Computed values

formula & space group & theory & min. Zr–1NN distance [Å] & maximum first-shell bond length around zirconium [Å] \\
\hline
Zr2TaTiSi4 & Pm & GGA-PBEsol & 2.668 & 2.914 \\
ordered Hf$_{0.5}$Zr$_{0.5}$N & C2/m & GGA-PBEsol & 2.269 & 2.291 \\
ordered Zr$_{0.25}$Ti$_{0.75}$Si & Pm & GGA-PBE & 2.639 & 2.874 \\
Zr$_4$PtZn & C2/m & GGA-PBEsol & 2.856 & 3.723 \\
WZrS$_2$Te$_2$ & Pm & PBE+D3(BJ) & 2.477 & 2.527 \\
ordered Zr$_{0.5}$Ti$_{0.5}$GeSi & P2 & r²SCAN & 2.675 & 3.371 \\
Hf3Zr3N4 & Cm & GGA-PBEsol & 2.276 & 2.297 \\